Calculated properties

Within transition-state theory on optB88-vdW//r2SCAN+rVV10, the reaction O-H* + HfCp2Me2 → O-Hf(C5H5)2Me* + CH4 (HfCp2Me2 = bis(cyclopentadienyl)dimethylhafnium) at a full inhibitor layer of acetylacetone (enol) (bound by Hacac + OH* → C5H7O2* + H2O; 3.3 per nm²), less one molecule per cell, on a-HfO2 (6.7 OH/nm²) (1.19 nm² cell, gas at 10 Pa) (remark: not checked against measurements; a higher saddle may lie on the way; a spectator ligand has slipped on or left its metal; an unconfirmed saddle; one patch of a glass that a learned potential made; with estimated vibrations) is found to have a log10 of the rate constant of the reaction from the adsorbed state in s⁻¹ (250 °C) of -12.2.
Gold incorporated on the zirconium sublattice in monoclinic ZrO2 (P21/c, monoclinic) (in its lowest form at each charge) was studied in DD-r2SCAN (remark: not checked against measurements), where its transition level above valence band (+2/+1) equals 0.76 eV, its pressure coefficient of the transition level's height above the valence band (+2/+1) equals 5 meV/GPa and its pressure coefficient of the transition level's depth below the conduction band (+2/+1) equals -3 meV/GPa.
Within ωB97M-V/SMD//B3LYP-D4 with no outer waters, the aqueous [Cr(C5H7O2)(H2O)4]²⁺ ion (octahedral, quartet, ligand bound by 2 carbonyl O; ligand, in any protonation state: acetylacetonate) is found to have an intrinsic atomic orbital charge on Cr of 1.56 e, an intrinsic atomic orbital charge on the acetylacetonate ligand of -0.34 e, a mean intrinsic atomic orbital charge per water ligand of 0.19 e, an intrinsic atomic orbital charge on the most positive H of 0.450 e and a spin population on Cr of 2.93.
Within hybrid DFT (HSE06), a phosphorus interstitial in GaP (in its lowest form at each charge) (remark: not checked against measurements) is found to have a lowest principal value of the elastic dipole (positive if it expands the crystal) (charge -1, Fermi level at the valence band top) of 7.7 eV, a middle principal value of the elastic dipole (positive if it expands the crystal) (charge -1, Fermi level at the valence band top) of 10.9 eV and a highest principal value of the elastic dipole (positive if it expands the crystal) (charge -1, Fermi level at the valence band top) of 17.5 eV.
Pt on Hf's site in HfZrO4 (Pc) (net spin 1 μB at charge -5 and 0 μB at charge -6) was studied in hybrid DFT (HSE06) (remark: it has rearranged away from the named sites; one charge is never the lowest (negative U); an unsure charge correction), where its transition level above valence band (-5/-6) equals 4.19 eV and its transition level below conduction band (-5/-6) equals 1.43 eV.
Within hybrid DFT (HSE06), scandium incorporated on the silicon sublattice in sinoite (Si2ON2) (remark: a lower state may be missing; not checked against measurements) is found to have an emission width at 300 K (electron capture at charge 0) of 0.78 eV.
(111)-twinned MnP-type NiSi with Ni replaced by Si at the twin boundary (2.63 solute atoms per nm²) was studied in r2SCAN + Landauer transport (remark: this method missed its lab check on pure metals' clean boundaries; may not be converged), where its specific resistance added to the clean boundary's equals 0.13 fΩ m², its specific resistance equals 1.69 fΩ m², its mean electron reflection probability equals 50.8 % and its Landauer conductance per area equals 0.3012 ×10¹⁵ S/m².
Within ωB97X-D3(BJ), gaseous W(CO)5(OH2)⁺ (doublet, cation of: aquapentacarbonyltungsten) is found to have a zero-point energy of 1.781 eV.
Within transition-state theory on rev-vdW-DF2//r2SCAN+rVV10, the reaction Hf(NMe2)4 → C8H23HfN4* + H* (by C-H scission; Hf(NMe2)4 = tetrakis(dimethylamido)hafnium) on clean tungsten (110) surface (1.13 nm² cell, gas at 10 Pa) (remark: this method missed its lab check on sticking probabilities) is found to have a Arrhenius activation energy of the reaction from the adsorbed state (250 °C) of 0.26 eV, a log10 of the rate constant of the reaction from the adsorbed state in s⁻¹ (250 °C) of 10.7, a log10 of the reverse rate constant in s⁻¹ (250 °C) of 2.2 and a log10 of the reaction probability per collision (250 °C) of 0.0.
Within DD-PBE0 on HSE06 geometries, interstitial Si in α-quartz SiO2 (P3221) (charge +1, spin 1/2, about C1 symmetry, nucleus: O with 2 Si at 1.60 to 1.64 Å, 2.78 Å from the atom with the most spin) (remark: the state is in doubt) is found to have an isotropic ¹⁷O hyperfine coupling a of -36.2 MHz, an axial ¹⁷O hyperfine coupling b (A∥ = a + 2b) of -7.43 MHz, a quadrupole coupling eQVzz/h of ¹⁷O of -5.45 MHz and a net spin on the atom (in its Voronoi cell) of 0.066 electrons.
Within ωB97M-V//ωB97X-D3(BJ), the gas-phase dissociative electron attachment e⁻ + AlH2(iPr) → AlH(iPr)⁻ + H (remark: not checked against measurements) is found to have a thermochemical threshold energy at 0 K of 2.54 eV.
the reactant-side complex (gas-phase protolysis, AlF3 + N2H4 → Al(NH2NH)F2 + HF) (singlet) was studied in r2SCAN-D4//ωB97X-D3(BJ) (remark: not checked against measurements), where its enthalpy at 298 K relative to the separated reactants equals -174.7 kJ/mol.
the aqueous cleavage of the Si-O bond of Si(CH2SiH3)(OH)2-OSiH3 (a cluster model of a low-k film or a silane's monolayer) by acid hydrolysis with H3O⁺ (3 further explicit waters, etchant at 1 mol/L, associative path) was studied in PBE0-D3(BJ)/SMD//B3LYP-D4 (remark: this method missed its lab check; probably too high, as the hydronium must stay beside the bond), where its Gibbs energy of the reactant complex relative to the separated reactants (25 °C) equals 26.2 kJ/mol, its Gibbs energy of the first transition state relative to the separated reactants (Si-O forms and H transfer, 25 °C) equals 100.2 kJ/mol, its Gibbs energy of the intermediate relative to the separated reactants (adduct, 25 °C) equals 84.1 kJ/mol, its Gibbs energy of the second transition state relative to the separated reactants (Si-O breaks and H transfer, 25 °C) equals 90.0 kJ/mol and its Gibbs energy of the product complex relative to the separated reactants (25 °C) equals 44.0 kJ/mol.
diffusion of the interstitial O along the Σ5 (210)[001] symmetric tilt grain boundary in CsCl-type NiAl was studied in DFT (r2SCAN) (remark: not checked against measurements), where its migration barrier (along [001]) equals 0.38 eV, its migration barrier (along [1-20]) equals 2.24 eV, its migration barrier in the easiest direction minus the bulk's equals 0.33 eV and its migration barrier in the easiest direction minus the bulk's, plus the segregation energy equals -1.89 eV.
Within r2SCAN+rVV10, rutile-type TiO2 with 2 Y and 1 W substituted on the Ti sublattice per 8-formula-unit cell (lowest arrangement found, stress-free, space group Imm2) (remark: not checked against measurements) is found to have an effective coordination number of W of 4, a largest displacement of W from its ideal site of 0.38 Å, a mean bond length of Y of 2.224 Å, a shortest bond of Y of 2.189 Å, an effective coordination number of Y of 6 and a largest displacement of Y from its ideal site of 0.21 Å.
Diffusion of interstitial sulfur in alpha-Al2O3 (R-3c, rhombohedral) (path: the lowest for long-range travel, charge -2) was studied in DFT (r2SCAN) (remark: a rival form or path lies close; not checked against measurements), where its migration volume (positive if pressure raises the barrier) equals -1.8 Å³, its slope of the migration barrier with tensile biaxial strain in the (001) plane equals 61 meV/%, its slope of the migration barrier with tensile strain under uniaxial stress along [100] (minimum over orientations) equals -42 meV/% and its slope of the migration barrier with tensile strain under uniaxial stress along [100] (maximum over orientations) equals 117 meV/%.
Within DFT (r2SCAN), copper diffusing by the vacancy mechanism in NbC (Fm-3m, cubic) (on Nb's site, paired with a vacancy of Nb) is found to have a Bader charge of Cu (at the transition state) of 0.52 e, a magnetic moment of Cu (at the transition state) of 0.0 μB, a relaxation volume (at the transition state) of 3.1 Å³ and a shortest Cu-C distance (at the transition state) of 1.96 Å.
Al on Zn's site next to a vacancy of O in InGaZnO4 (P2/m) (with its cations ordered, on the O site with 2 Ga + 2 Zn neighbours at a mean 2.03 Å, net spin 1 μB at charge +2 and 0 μB at charge +1, in a metastable form at charge +2) was studied in DD-r2SCAN (remark: one charge is never the lowest (negative U); the pair isn't bound at some charges; such values missed their lab check), where its emission width at 0 K (electron capture at charge +2) equals 0.41 eV and its emission width at 0 K (hole capture at charge +1) equals 0.46 eV.
the gas-phase reaction W(OMe)5 → WH(OMe)4 + HCHO was studied in r2SCAN-D4//PBE0-D3(BJ) (remark: not checked against measurements), where its reaction enthalpy at 298 K equals 204.9 kJ/mol.
AuLa2P2O (C2/m, monoclinic) (r2SCAN structure, axes b < c < a) was studied in DFT (r2SCAN) (remark: its Fermi surface is small, so slight doping could change this greatly; it has a gap, or nearly one, in some functional, so may be no metal), where its product ρλ of resistivity and mean free path (constant mean free path, from the conductivity's mean over directions) equals 609 ×10⁻¹⁶ Ω m².
Within transition-state theory on PBEsol with r2SCAN+rVV10's prefactor, a single Ni adatom on Ru(0001) (remark: the same calculation in r2SCAN+rVV10 missed its lab check on barriers) is found to have a rate per path of hopping in the easiest direction (25 °C) of 9.5e+07 s⁻¹, a rate per path of hopping in the easiest direction (100 °C) of 7.9e+08 s⁻¹, a rate per path of hopping in the easiest direction (250 °C) of 8.9e+09 s⁻¹ and a rate per path of hopping in the easiest direction (400 °C) of 3.4e+10 s⁻¹.
Within CCSD(T)//ωB97X-D3(BJ), the process e⁻ + Ta(NH2)3 → Ta(NH2)2 + NH2⁻ (dissociative attachment, gas phase) (remark: not checked against measurements) is found to have a thermochemical threshold energy at 0 K of 3.57 eV.
aqueous [Fe(NH3)6]³⁺ (octahedral, doublet) was studied in ωB97M-V/SMD//B3LYP-D4 with no outer waters, where its HOMO energy equals -11.387 eV, its LUMO energy (may be a diffuse state) equals -0.669 eV, its continuum solvation energy equals -1832.6 kJ/mol and its dipole moment (about the center of mass) equals 0.09 D.
Diffusion of interstitial boron in Al (path: the lowest for long-range travel) was studied in DFT (PBEsol) (remark: this method missed its lab check), where its migration volume (positive if pressure raises the barrier) equals 4.5 Å³, its slope of the migration barrier with tensile biaxial strain in the (111) plane (minimum over orientations) equals -92 meV/%, its slope of the migration barrier with tensile biaxial strain in the (111) plane (maximum over orientations) equals 41 meV/%, its slope of the migration barrier with tensile strain under uniaxial stress along [100] (minimum over orientations) equals -43 meV/% and its slope of the migration barrier with tensile strain under uniaxial stress along [100] (maximum over orientations) equals 65 meV/%.